DFT results

a-GaZnO (Ga:Zn = 5:1), O atom (bonded to 2 Ga and 1 Zn; 3.92 Å from the defect) at an O vacancy (charge +2; the missing O was bonded to 3 Ga; nearest metals Ga at 2.2 Å, Ga at 2.5 Å, Ga at 2.6 Å, Ga at 3.1 Å and Zn at 3.1 Å) by r2SCAN meta-GGA (remark: such values missed their lab check; a learned potential made the glass; the sign means little, as η is near 1) => ¹⁷O quadrupolar coupling constant C_Q 3.91 MHz, EFG tensor asymmetry 0.91
HfC (Fm-3m, cubic), Cd on the C site by optB86b-vdW on r2SCAN geometries (remark: not checked against measurements) => Cd impurity formation energy, referenced to bulk Cd and diamond 5.86 eV